Calculated properties

Calculations on Ta₃In (Pm3̄n) with MACE-MPA-0 (machine-learned potential) yield a shear modulus (Hill average) of 33.75 GPa, a Young's modulus (Hill average) of 92.55 GPa, an elastic constant C11 of 195.4 GPa, an elastic constant C12 of 81.60 GPa, an elastic constant C44 of 23.45 GPa and a Poisson's ratio (Hill average) of 0.371.

Calculations on Ga₃AlPBi₂As (Pmm2) with PET-MAD-S 1.6 (machine-learned potential) yield a shear modulus (Hill average) of 31.70 GPa, a Young's modulus (Hill average) of 79.49 GPa, a highest zone-centre vibration of the computed cell of 369.3 cm⁻¹, an energy of mixing from Ga3AlPAs3 and Ga3AlPBi3 in the Pmm2 structure of 51.34 meV/atom, a Poisson's ratio (Hill average) of 0.254 and a longitudinal speed of sound in a polycrystal of 4.014 km/s.

Calculations on Ti2IrAl5 (C222) with PET-OMat-S (machine-learned potential) yield a shear modulus (Hill average) of 58.33 GPa, a Young's modulus (Hill average) of 151.3 GPa, a Poisson's ratio (Hill average) of 0.297, a longitudinal speed of sound in a polycrystal of 5.958 km/s, a transverse speed of sound in a polycrystal of 3.204 km/s and an elastic Debye temperature of 427.6 K.

Calculations on SnSi7Ge2 (Cm) with DFT (PBEsol) yield a shear modulus (Hill average) of 53.51 GPa, a Young's modulus (Hill average) of 131.5 GPa, a highest zone-centre vibration of the computed cell of 484.1 cm⁻¹, an energy of mixing from SnGe9 and SnSi9 in the Imm2 structure of 10.09 meV/atom, a Poisson's ratio (Hill average) of 0.229 and a Vickers hardness (empirical estimate) of 8.079 GPa.

Calculations on Na₃Ba₃AsSb₂ (P6̄2m) with PET-OMat-S (machine-learned potential) yield a shear modulus (Hill average) of 17.24 GPa, a Young's modulus (Hill average) of 42.56 GPa, an elastic constant C11 of 45.59 GPa, an elastic constant C12 of 14.93 GPa, an elastic constant C13 of 17.21 GPa and an elastic constant C33 of 51.36 GPa.

With MACE-MPA-0 (machine-learned potential), we obtain for RuCuGaAl (F-43m) a shear modulus (Hill average) of 42.17 GPa, a Young's modulus (Hill average) of 117.0 GPa, an elastic constant C11 of 194.8 GPa, an elastic constant C12 of 162.9 GPa, an elastic constant C44 of 78.95 GPa and a Poisson's ratio (Hill average) of 0.388.

Calculations on CsO4I (F-43m) with DFT-LDA yield a shear modulus (Hill average) of 9.71 GPa, a Young's modulus (Hill average) of 25.54 GPa, an elastic constant C11 of 37.86 GPa, an elastic constant C12 of 15.60 GPa and an elastic constant C44 of 8.86 GPa.

With Stillinger-Weber (force field), we obtain for Zn3SeTe2 (P63mc) a shear modulus (Hill average) of 28.31 GPa, a Young's modulus (Hill average) of 74.77 GPa, an elastic constant C11 of 113.5 GPa, an elastic constant C12 of 55.27 GPa, an elastic constant C13 of 45.34 GPa and an elastic constant C33 of 107.4 GPa.